DFT results

[r2SCAN+rVV10] Al₅P₂As₃ (R3m): atomic volume = 21.8 Å³ per atom
[r²SCAN] LaRhAsF (P4/nmm): atomic volume = 17.8 Å³ per atom
[HSE06+D3] CSbO₃ (R3̄m), same cell size and shape as CBiO₃ (remark: without LO-TO splitting): highest phonon wavenumber at q = 0 (without LO–TO splitting) = 1530 cm-1
[HSE06] Rb₂LiIrBr₆ (P3̄m1): calculated VBM–CBM gap = 3.05 eV